tetragonal RbPN2 in #140; LDA; effective mass of electrons 0.35 m_0
trigonal CdZnSrF6 in #149; WC; effective mass of electrons 0.55 m_0